Calculated properties

LAK on r2SCAN geometries gives an H atom (neighbours Zn at 1.74 Å (which has 4 O), In at 2.45 Å (5 O); nearest O at 2.28 and 2.50 Å) with the most spin in its sphere at interstitial H (charge 0; as H on metal; nearest metals Zn at 1.7 Å, In at 2.4 Å, Ga at 2.5 Å, Ga at 2.6 Å and In at 3.0 Å) in a-InGaZnO4 obtained at a quenching rate of 3 K ps⁻¹ (remark: a learned potential made the glass; this form is never the stable one in HSE06) a net s spin on the atom (in its PAW sphere) of 0.249 electrons.